At the HSE06 (partly with r2SCAN force constants) + T-matrix and Boltzmann transport level, a substitutional Br impurity at the C site in 3C-SiC (space group F-43m) (defect charge +3, concentration 1e20 cm⁻³, carrier-phonon scattering not included) (remark: the same calculation in r2SCAN missed its lab check on dopants that give free carriers; the defect's scattering is probably a little low; from a small supercell, whose images affect the defect strongly) shows a mean phonon-defect scattering rate from the force-constant change alone (2 THz) of 0.11 ns⁻¹, a mean phonon-defect scattering rate from the force-constant change alone (3 THz) of 0.61 ns⁻¹, a mean phonon-defect scattering rate from the force-constant change alone (4 THz) of 2.4 ns⁻¹, a mean phonon-defect scattering rate from the force-constant change alone (6 THz) of 30 ns⁻¹, a mean phonon-defect scattering rate from the force-constant change alone (8 THz) of 170 ns⁻¹ and a mean phonon-defect scattering rate from the force-constant change alone (12 THz) of 94 ns⁻¹.